Computed values

Compound	Symmetry	Method	Elastic-constant Debye temperature TD [K]
MgTl₂SiTe₄	I4̄2m	PBEsol	146.9